First-principles data

Rb$_3$PdF$_5$ (No. 100); r2SCAN; D$_{calc}$ 4.29 g/cm^3; crystal binding energy relative to isolated atoms 3.67 eV per atom
Sc$_2$TcAl (No. 225); PBE; D$_{calc}$ 4.92 g/cm^3; E$_{hull}$ (compound itself excluded from the hull) 7 meV atom⁻¹; crystal binding energy relative to isolated atoms 5.00 eV per atom; density of states at the Fermi energy 0.54 per eV per atom
Ru$_3$P$_2$ (No. 164); r2SCAN; D$_{calc}$ 8.81 g/cm^3; E$_{hull}$ (compound itself excluded from the hull) -38 meV atom⁻¹; crystal binding energy relative to isolated atoms 5.69 eV per atom; density of states at the Fermi energy 0.44 per eV per atom
Li$_2$ReAl$_2$ (No. 166); PBE; D$_{calc}$ 5.77 g/cm^3; E$_{hull}$ (compound itself excluded from the hull) 135 meV atom⁻¹; crystal binding energy relative to isolated atoms 3.67 eV per atom; density of states at the Fermi energy 0.36 per eV per atom
K$_2$Cd$_2$SnSb (No. 99); r2SCAN; D$_{calc}$ 4.70 g/cm^3; E$_{hull}$ (compound itself excluded from the hull) 26 meV atom⁻¹; crystal binding energy relative to isolated atoms 1.98 eV per atom; density of states at the Fermi energy 0.18 per eV per atom
SbOCl (Pnma); r2SCAN+rVV10; D$_{calc}$ 4.31 g/cm^3; E$_{hull}$ (compound itself excluded from the hull) 30 meV atom⁻¹; crystal binding energy relative to isolated atoms 3.63 eV per atom; vs experiment: SbOCl (P21/c): density 4.36 g/cm³ (single crystal, X-ray density from cell, X-ray diffraction)
MoSi2-type Ti$_2$Zn; r2SCAN; D$_{calc}$ 5.55 g/cm^3; E$_{hull}$ (compound itself excluded from the hull) -5 meV atom⁻¹; crystal binding energy relative to isolated atoms 3.79 eV per atom; density of states at the Fermi energy 0.90 per eV per atom
Zn(IO$_3$)(OH) (No. 9); r2SCAN+rVV10; D$_{calc}$ 4.44 g/cm^3; E$_{hull}$ (compound itself excluded from the hull) 56 meV atom⁻¹; crystal binding energy relative to isolated atoms 3.26 eV per atom
L12 Pt3In (Pm-3m); r2SCAN; D$_{calc}$ 17.97 g/cm^3; E$_{hull}$ (compound itself excluded from the hull) -38 meV atom⁻¹; crystal binding energy relative to isolated atoms 5.29 eV per atom; density of states at the Fermi energy 0.78 per eV per atom; vs experiment: density 18.33 g/cm³ (yixunite, given as specific gravity)
Cs$_3$PtH (No. 221); r2SCAN+rVV10; D$_{calc}$ 5.82 g/cm^3; E$_{hull}$ (compound itself excluded from the hull) 142 meV atom⁻¹; crystal binding energy relative to isolated atoms 2.25 eV per atom
CaPtCd$_2$ (No. 62); r2SCAN; D$_{calc}$ 8.53 g/cm^3; E$_{hull}$ (compound itself excluded from the hull) 7 meV atom⁻¹; crystal binding energy relative to isolated atoms 3.10 eV per atom; density of states at the Fermi energy 0.46 per eV per atom
Sc$_2$AlSi$_3$ (No. 38); PBEsol; D$_{calc}$ 3.40 g/cm^3; density of states at the Fermi energy 0.37 per eV per atom
BaIrP (No. 198); r2SCAN; D$_{calc}$ 8.71 g/cm^3; E$_{hull}$ (compound itself excluded from the hull) 19 meV atom⁻¹; crystal binding energy relative to isolated atoms 5.27 eV per atom; density of states at the Fermi energy 0.28 per eV per atom
BaS$_3$ (No. 113); r2SCAN; D$_{calc}$ 3.85 g/cm^3; E$_{hull}$ (compound itself excluded from the hull) -28 meV atom⁻¹; crystal binding energy relative to isolated atoms 4.01 eV per atom; vs experiment: density 3.94 g/cm³ (single crystal, X-ray density, X-ray diffraction)
Pd2Si (P-62m); LDA; D$_{calc}$ 9.83 g/cm^3; density of states at the Fermi energy 0.19 per eV per atom; vs experiment: density 9.59 g/cm³
Na5CN2 (P-3m1); r2SCAN; D$_{calc}$ 1.15 g/cm^3; crystal binding energy relative to isolated atoms 3.05 eV per atom; density of states at the Fermi energy 0.21 per eV per atom
SrCuAs (P63/mmc); r2SCAN+rVV10; D$_{calc}$ 5.69 g/cm^3; crystal binding energy relative to isolated atoms 3.99 eV per atom
L-SbOF; r2SCAN+D4; D$_{calc}$ 4.74 g/cm^3
LaZn$_4$Ga (No. 65); r2SCAN; D$_{calc}$ 7.19 g/cm^3; E$_{hull}$ (compound itself excluded from the hull) 62 meV atom⁻¹; crystal binding energy relative to isolated atoms 2.49 eV per atom; density of states at the Fermi energy 0.28 per eV per atom
Li$_2$MgO$_2$ (No. 164); r2SCAN+rVV10; D$_{calc}$ 2.79 g/cm^3; E$_{hull}$ (compound itself excluded from the hull) 30 meV atom⁻¹; crystal binding energy relative to isolated atoms 4.53 eV per atom
Ba$_3$Nb$_2$O$_7$ (No. 139); PBEsol; D$_{calc}$ 6.65 g/cm^3; density of states at the Fermi energy 0.22 per eV per atom
BaCu4Sb2 (R-3m); r2SCAN; D$_{calc}$ 7.34 g/cm^3; crystal binding energy relative to isolated atoms 3.55 eV per atom; density of states at the Fermi energy 0.341 per eV per atom
K4Nb3SbO12 (R3m); r2SCAN; D$_{calc}$ 4.87 g/cm^3; E$_{hull}$ (compound itself excluded from the hull) 6 meV atom⁻¹; crystal binding energy relative to isolated atoms 5.49 eV per atom
La$_2$H$_5$ (No. 194); r2SCAN+rVV10; D$_{calc}$ 4.99 g/cm^3; E$_{hull}$ (compound itself excluded from the hull) 43 meV atom⁻¹; crystal binding energy relative to isolated atoms 3.57 eV per atom; density of states at the Fermi energy 0.23 per eV per atom
Ni$_4$Pt$_2$GaTe$_2$ (No. 107); r2SCAN; D$_{calc}$ 11.09 g/cm^3; E$_{hull}$ (compound itself excluded from the hull) 86 meV atom⁻¹; crystal binding energy relative to isolated atoms 4.38 eV per atom; density of states at the Fermi energy 0.54 per eV per atom
Sc$_2$Cd$_6$SnC (No. 160); PBEsol; D$_{calc}$ 7.35 g/cm^3; density of states at the Fermi energy 0.45 per eV per atom
HfOs (Pm-3m); r2SCAN; D$_{calc}$ 17.93 g/cm^3; E$_{hull}$ (compound itself excluded from the hull) -236 meV atom⁻¹; crystal binding energy relative to isolated atoms 8.01 eV per atom; density of states at the Fermi energy 0.13 per eV per atom
NbGaAl2 (I4/mmm); r2SCAN; D$_{calc}$ 5.70 g/cm^3; crystal binding energy relative to isolated atoms 4.58 eV per atom; density of states at the Fermi energy 0.088 per eV per atom
LiScPtSn (No. 216); r2SCAN+rVV10; D$_{calc}$ 9.01 g/cm^3; E$_{hull}$ (compound itself excluded from the hull) -92 meV atom⁻¹; crystal binding energy relative to isolated atoms 4.86 eV per atom
Y$_2$Zn$_3$P$_4$ (No. 194); r2SCAN; D$_{calc}$ 4.58 g/cm^3
CaCu5-type LaCu5 (P6/mmm); r2SCAN; D$_{calc}$ 8.13 g/cm^3; E$_{hull}$ (compound itself excluded from the hull) -13 meV atom⁻¹; crystal binding energy relative to isolated atoms 4.04 eV per atom; density of states at the Fermi energy 0.61 per eV per atom
NaCl-type CsBr; r2SCAN+rVV10; D$_{calc}$ 3.75 g/cm^3; E$_{hull}$ (compound itself excluded from the hull) 42 meV atom⁻¹; crystal binding energy relative to isolated atoms 3.15 eV per atom; vs experiment: CsBr (CsCl type, Pm-3m): density 4.4 g/cm³; CsBr (Pm-3m): cohesive energy 143.4 kcal/mol, or 3.109 eV per atom (298 K)